DFT results

According to vdW-DF2, tetragonal ordered Ba2.5Sr0.5Mg2 [P4/mmm, #123] has a N(E) within ~0.4 eV of E_F of 1.119 states/eV per atom. At the r²SCAN level, Mn substituting for Ti in Ti2PtCuAl2 [P-6m2] (1 in 16) (remark: doubtful: the cells may be in different spin or electronic states, so their differences needn't come from the stated change) shows a N(E) within ~0.4 eV of E_F of 0.590 states/eV per atom, a spin polarization around the Fermi energy of -4.83 % and a total spin moment per cell of 3 Bohr magnetons. According to HSE06+D3(BJ), a neutral Te-on-Se antisite (next to 3 Hf) in HfZrSe2Te2 [P-3m1] (48-atom cell) has a N(E) within ~0.4 eV of E_F of 0.093 states/eV per atom. At the GGA-PBEsol level, cubic Sc3ZrO (scandium zirconium oxide) [Pm-3m, #221] shows a N(E) within ~0.4 eV of E_F of 1.231 states/eV per atom. At the GGA-PBEsol level, Va_Al^0 (next to 7 Mo and 5 Nb) in monoclinic Nb5Mo7Pt2Al2 intermetallic [Pm, #6] (32-atom host supercell) shows a N(E) within ~0.4 eV of E_F of 0.966 states/eV per atom. At the OFR2 level, In_Hf^0 (6-fold site) in hexagonal Hf4InN3 (hafnium indium nitride) [P63/mmc, #194] (48-atom host supercell) shows a N(E) within ~0.4 eV of E_F of 0.234 states/eV per atom. According to r²SCAN, Ag_Cu in orthorhombic Pt2CuAl intermetallic [Pmmm, #47] (1 in every 8 substituted) has a N(E) within ~0.4 eV of E_F of 0.237 states/eV per atom. According to SG4, Al substituting for Ga (site 2 of 3) in Y2RuNi3Ga4 [P-4m2] (1 in 16) has a N(E) within ~0.4 eV of E_F of 0.602 states/eV per atom. At the LDA level, monoclinic Nb4TaSe2S2 [C2/m, #12] shows a N(E) within ~0.4 eV of E_F of 0.532 states/eV per atom. At the r²SCAN+SOC level, anti-ThCr2Si2-type BiLa2O2 shows a N(E) within ~0.4 eV of E_F of 0.180 states/eV per atom. At the GGA-PBEsol level, Mg substituting for In in AuAgIn [I4mm] (20% Mg) shows a N(E) within ~0.4 eV of E_F of 0.291 states/eV per atom. At the r²SCAN level, P_Se (site 2 of 2) in monoclinic BiSc4AsSe2 [P2/m, #10] (1 in every 8 substituted) shows a N(E) within ~0.4 eV of E_F of 0.416 states/eV per atom. According to r²SCAN, HfPt4Se9Te [P3m1] has a N(E) within ~0.4 eV of E_F of 0.205 states/eV per atom. At the HISS level, Y_In^0 in hexagonal YNi2In intermetallic [P63/mmc, #194] (32-atom host supercell) shows a N(E) within ~0.4 eV of E_F of 0.476 states/eV per atom. At the HSE06+D3(BJ) level, monoclinic ordered W0.25Mo0.75S0.5Te1.5 [Pm, #6] shows a N(E) within ~0.4 eV of E_F of 0.191 states/eV per atom. According to SOGGA11, triclinic AgHgF6 (silver mercury fluoride) [P-1, #2] has a N(E) within ~0.4 eV of E_F of 0.267 states/eV per atom.